First-principles data

Within vdW-DF-cx, Al₂Ga₂N₅Sc [R3m, No. 160] (+1% biaxial strain in the (0001) plane, other dimensions held) is found to have a theoretical energy band gap of 2.54 eV.
Within evGW@r²SCAN, AlH₆La [Fm3̄m, No. 225] is found to have a theoretical energy band gap of 5.18 eV.
Al₂GaP₃ [I4̄m2, No. 119] (+2.4% uniaxial strain along [001], other dimensions held) was studied in HSE06, where its theoretical energy band gap equals 2.25 eV.
Ag₃Ba₄CuMg₄ [I4mm, No. 107] was studied in HSE12s, where its theoretical energy band gap equals 0.00 eV.
Within AM05, AgGaTe₂ [C2, No. 5] is found to have a theoretical energy band gap of 0.00 eV. In experiments on AgGaTe2 (chalcopyrite, I-42d), the band gap is 1.32 eV (300 K).
Within HSE06, Al₃Ir₄W [P4/mmm, No. 123] (on the lattice of WCu4Al3) (remark: doubtful: it relaxed to a cell whose proportions differ from the given one's by over 8%) is found to have a theoretical energy band gap of 0.00 eV.
Within r²SCAN+SOC, TaNb2Al9 [Fmmm] is found to have a theoretical energy band gap of 0.00 eV.
Cs₂Li₂Te₄Ti [C222, No. 21] was studied in LDA, where its theoretical energy band gap equals 1.18 eV.